formula & symmetry & method & modulus of rigidity (G) [GPa] & E [GPa] & experiment \\
\hline
CdGa2SiAs4 & I-42m & DFT-r2SCAN & 41 & 103 & - \\
Mn3Co2 & R-3m & DFT-r2SCAN & 79 & 196 & - \\
shirokshinite (KNaMg2Si4O10F2) & - & DFT-r2SCAN & 29 & 76 & - \\
MgB2O4 & I-4 & DFT-r2SCAN & 101 & 255 & - \\
Mg3MoN4 & I-42m & DFT-r2SCAN & 65 & 167 & - \\
Gd2Co2Cu & Immm & DFT-r2SCAN & 26 & 71 & - \\
Ti6Co7Al17 & Fm-3m & DFT-r2SCAN & 108 & 263 & - \\
cavoite (CaV3O7) & - & DFT-r2SCAN & 39 & 95 & - \\
Mg2CdO3 & P-3m1 & DFT-r2SCAN & 90 & 227 & - \\
perovskite SmCrO3 & - & r2SCAN+U & 102 & 261 & - \\
Mg3PtAg2 & P-3m1 & DFT-r2SCAN & 34 & 91 & - \\
L10 TiGa & - & DFT-r2SCAN & 81 & 201 & - \\
Ga8BiAs7 & F-43m & r2SCAN+rVV10 & 43.3 & 108 & - \\
ordered Hf0.25Ti0.75N & Cmmm & DFT-r2SCAN & 190 & 467 & - \\
CaAuTl & Pnma & DFT-r2SCAN & 15 & 40 & - \\
CeCrN2 & Pnma & DFT-PBEsol & 117 & 296 & - \\
chalcopyrite AgAlSe2 & I-42d & DFT-r2SCAN & 17.6 & 48.1 & - \\
K4ZnP2 & R-3m & DFT-r2SCAN & 9 & 23 & - \\
Zn2TiON2 & P2_1 & DFT-r2SCAN & 55 & 147 & - \\
AgAlSeS & Pmm2 & r2SCAN+rVV10 & 18 & 51 & - \\
Cu2MgGeTe4 & I-42m & DFT-r2SCAN & 22 & 57 & - \\
Mg3Ni3MnO8 & R-3m & r2SCAN+U & 104 & 259 & - \\
AcSb & Fm-3m & r2SCAN+rVV10 & 33 & 82 & - \\
BaCoO2 & P3_121 & r2SCAN+U & 32 & 85 & - \\
Cu2GaBSe4 & I-4 & DFT-r2SCAN & 40 & 104 & - \\
AgCd2GaTe4 & I-42m & r2SCAN+rVV10 & 15 & 41 & - \\
Cr5Al8 & R3m & DFT-r2SCAN & 63 & 153 & - \\
CdIn2SiAs4 & I-42m & DFT-r2SCAN & 31 & 81 & - \\
PtTe & R-3m & r2SCAN+D4 & 28 & 74 & - \\
α-Mg2SiO4 & - & r2SCAN+rVV10 & 86 & 212 & shear modulus 81 GPa (olivine, 298 K), Young's modulus 201 GPa (orthorhombic, 293 K, polycrystal average from single-crystal data) \\
Ruddlesden-Popper Sr4Fe3O10 & - & DFT-r2SCAN & 86.4 & 216 & - \\
Ti3ZnN & Cmcm & DFT-r2SCAN & 106 & 260 & - \\